At the DFT-HSE06 level, the P–F complex (P_C–F_C) in 4H-SiC (4H polytype, charge +1, spin 1/2, on the quasi-cubic site of C and the quasi-cubic site of C, about C1 symmetry, nucleus: Si with 2 C at 1.86 to 1.89 Å, 1 P at 2.24 Å and 1 Si at 2.48 Å, 3.19 Å from the atom with the most spin) shows a net spin within the atom's Voronoi cell of 0.074 electrons, a s-orbital spin population in the atom's PAW sphere of 0.001 electrons, a p-projected spin magnetization within the atom's PAW sphere of 0.008 electrons and a d-orbital spin population in the atom's PAW sphere of 0.015 electrons.

According to r2SCAN on HSE06 geometries, the Ni–B complex (Ni_i–B_Si) in Si (charge 0, spin 1/2, about Cs symmetry, nucleus: Si with 4 Si at 2.35 to 2.38 Å, 4.4 Å from the atom with the most spin, mean of 2 alike) (remark: another electronic state than HSE06's) has a net spin within the atom's Voronoi cell of 0.003 electrons.

At the DD-PBE0 on HSE06 geometries level, the Sc–Al complex (Sc_Zr–Al_Zr) in monoclinic ZrO2 (charge -1, spin 1/2, about C1 symmetry, nucleus: Sc with 7 O at 2.06 to 2.37 Å, part of the defect, 2.37 Å from the atom with the most spin) (remark: this charge is never the stable one) shows a net spin within the atom's Voronoi cell of -0.007 electrons.

According to DFT-HSE06, W substituting for Hf in polar orthorhombic HfO2 (Pca2_1) (charge 0, spin 1, about C1 symmetry, nucleus: Hf with 7 O at 2.03 to 2.25 Å, 3.48 Å from the atom with the most spin) (remark: the electron may be partly the host's own) has a net spin within the atom's Voronoi cell of 0.003 electrons and a d-orbital spin population in the atom's PAW sphere of 0.002 electrons.

At the DD-PBE0 on HSE06 geometries level, the H–vacancy complex (H_i–V_P) in GaP (charge +1, spin 1/2, about Cs symmetry, nucleus: P with 4 Ga at 2.35 to 2.38 Å, 2.37 Å from the atom with the most spin, mean of 2 alike) (remark: this charge is never the stable one) shows a net spin within the atom's Voronoi cell of 0.029 electrons.

At the PBEsol on HSE06 geometries level, the W–Ga complex (W_Hf–Ga_Hf) in ordered Hf0.5Zr0.5O2 (Pc) (polar orthorhombic phase, Hf and Zr in alternate (001) planes, charge -2, spin 3/2, about C1 symmetry, nucleus: Zr with 7 O at 2.04 to 2.25 Å, 3.43 Å from the atom with the most spin) shows a net spin within the atom's Voronoi cell of 0.016 electrons.

At the r2SCAN on HSE06 geometries level, Al on Si's site next to Si on Hf's site in HfSiO4 (I41/amd) (charge 0, spin 1/2, about C1 symmetry, nucleus: Al with 4 O at 1.73 to 1.87 Å, part of the defect, 1.87 Å from the atom with the most spin) (remark: a lower, rearranged state exists) shows a net spin within the atom's Voronoi cell of -0.002 electrons.